DFT results

Compound; Symmetry; Functional; Result
LaMgNiFeO₆; Pc, no. 7; r²SCAN+U; "bulk over shear modulus 2.14; longitudinal sound speed 6.90 km/s; transverse sound speed 3.70 km/s; mean sound speed 4.13 km/s; Debye temperature 559 K; minimum lattice thermal conductivity 1.6 W/(m K)"
Rb₂TlGaBr₄; P2/m, no. 10; r²SCAN+rVV10; distance to the next valence band 0.13 eV
BaSb₂As; C2/m, no. 12; r²SCAN+rVV10; "mean Bader charge (Ba) 1.30 e; mean Bader charge (Sb) -0.47 e; mean Bader charge (As) -0.37 e"
VMo₂Al; P4₂/mmc, no. 131; r2SCAN; mean interband ε2 from 800 to 2500 nm 60
Mg₃Au₂Al; Ibam, no. 72; r2SCAN; states at the Fermi level 0.32 per eV per atom
LaY₂In₂; P4/mbm, no. 127; r2SCAN; "states at the Fermi level per eV per atom of its element (La 5d) 1.17; states at the Fermi level per eV per atom of its element (La 4f) 0.10; states at the Fermi level per eV per atom of its element (Y 4d) 1.03; states at the Fermi level per eV per atom of its element (In 5s) 0.018; states at the Fermi level per eV per atom of its element (In 5p) 0.35"
Ba2YInSe5; Cmc21; r²SCAN+rVV10; "mean Bader basin volume (Ba) 27.0 Å³; mean Bader basin volume (Y) 15.5 Å³; mean Bader basin volume (In) 20.0 Å³; mean Bader basin volume (Se) 35.6 Å³"
ZrPtSn; P6₃mc, no. 186; r2SCAN; "electrons per atom (filled shells, Zr 4d) 3.0; band centre from the Fermi level (filled shells, Zr 4d) -2.93 eV; electrons per atom (filled shells, Pt 5d) 8.9; band centre from the Fermi level (filled shells, Pt 5d) -4.43 eV; electrons per atom (filled shells, Sn 5s) 1.4; band centre from the Fermi level (filled shells, Sn 5s) -8.72 eV"